Calculated properties

gaseous VI2, name: vanadium diiodide; binary-encounter-Bethe (BEB) theory on Hartree-Fock orbitals with an ωB97M-V threshold (remark: not checked against measurements; its ionization threshold is unsure); total ionisation cross section σ$_{ion}$ for 10 eV electrons: 0.0720 Å²; total ionisation cross section σ$_{ion}$ for 12 eV electrons: 1.66 Å²; total ionisation cross section σ$_{ion}$ for 15 eV electrons: 4.58 Å²; total ionisation cross section σ$_{ion}$ for 20 eV electrons: 8.20 Å²; total ionisation cross section σ$_{ion}$ for 30 eV electrons: 12.0 Å²
SiH2(NEt2)2 adsorbed on bare Ta(110), molecular adsorbate, areal density 0.81 nm⁻²; vdW-DF2 (remark: the same calculation in r2SCAN+rVV10 missed its lab check; at best metastable, as a reacted form is lower in r2SCAN+rVV10); E$_{slab}$+ads − E$_{slab}$ − E$_{ads}$,free: -1.62 eV
Ga-Zn-O in the amorphous phase (Ga:Zn at. ratio 5:1), O atom (bonded to 4 Ga; to 3 Ga without the defect; 3.25 Å from the defect) at interstitial H (charge -1; as a hydroxyl; nearest metals Ga at 2.3 Å, Ga at 2.5 Å, Ga at 2.6 Å, Zn at 2.7 Å and Ga at 2.9 Å); r²SCAN (remark: such values missed their lab check; a learned potential made the glass; metals trap two of the electrons; the sign means little, as η is near 1); C_Q (e²qQ/h) of ¹⁷O: -3.55 MHz; asymmetry parameter η of the electric field gradient tensor: 0.99
monoclinic (P21/c) ZrO2 with Sc on 12.5% of the cation sites and compensating vacancies on 3.12% of the O sites, clamped to the polar phase's (001) plane at 0% biaxial strain, in its own lowest orientation, one quasi-random Zr28Sc4O62 cell; r²SCAN (remark: not checked against measurements); tr(ε^S)/3 (static, relative): 19.3; static κ normal to the film at fixed strain, long axis out-of-plane, 2-fold axis in-plane: 16.9; ε$_{∞}$ (mean): 4.76; lowest principal static dielectric constant at constant strain: 16.4; middle eigenvalue of the static dielectric tensor at fixed strain: 20.5; largest eigenvalue of the static dielectric tensor at fixed strain: 20.8
wurtzite AlN in P6$_{3}$mc, #186, Zr–N defect pair (Zr$_{Al}$–N$_{i}$), charge -2, Cs symmetry, local vibrational mode: the 3rd highest of 3, mostly of atoms other than the defect's N; r²SCAN; mode KE fraction on an N neighbour at 2.31 Å from the defect N (higher value of 2 such neighbours): 0.70; kinetic energy fraction of the mode localized on an Al atom near the defect: 0.12; fractional contribution of the defect's nitrogen atom to the kinetic energy of the mode: 0.06; fractional contribution to the mode kinetic energy from the lesser contributor of 2 nitrogen atoms 2.31 Å from the defect's nitrogen: 0.06
amorphous In-Ga-Zn oxide (In:Ga:Zn = 2:1:1), H atom (neighbours In at 2.01 Å (which has 5 O), In at 2.25 Å (4 O), In at 2.28 Å (4 O); nearest O at 2.65 and 2.74 Å) at an O vacancy holding one H (charge 0; as H on metal; the missing O was bonded to 3 In and 1 Zn; nearest metals In at 2.0 Å, In at 2.1 Å, In at 2.4 Å, Zn at 2.5 Å and Zn at 3.5 Å); HSE06 on r²SCAN geometries (remark: not checked against measurements; a learned potential made the glass; it may ionize in a larger cell; this form is never the stable one in HSE06); one-third of the trace of the ¹H hyperfine tensor: 161 MHz; ¹H HFCC (smallest-magnitude principal component): 154 MHz; principal hyperfine parameter A$_{ii}$ of ¹H (second largest in magnitude): 155 MHz; largest-magnitude principal value of the ¹H hyperfine tensor: 173 MHz
adsorbate-free W(110), surface W atom (bonded to H and 10 W, and to B of the adsorbate; level with the adsorbate-free surface's top heavy atom; one of 2 alike) beside the adsorbed product of the step B2H6 → H* + B2H5* (B2H6 dissociates at its B-H bond), surface concentration Γ = 0.88 nm⁻²; r²SCAN+rVV10 (remark: the product may have lower forms); bonded W–H distance: 1.90 Å; smallest bond length d(W–W): 2.71 Å; maximum W–W bond length: 3.18 Å; d(W–B_ads): 2.27 Å
Zr in P63/mmc, Mg migration by the vacancy mechanism, on Zr's site, paired with a vacancy of Zr; r²SCAN; local magnetic moment on Mg in the most stable configuration: 0 μ_B; relaxation volume in the lowest-energy state: -11.6 Å3; minimum Mg-Zr distance in the ground state: 3.16 Å